r2SCAN+rVV10 run on tetragonal Bi₂MnSr (space group I4/mmm, #139) finished: permittivity at 633 nm (ε1) = 5.1, permittivity at 633 nm (ε2) = 8.1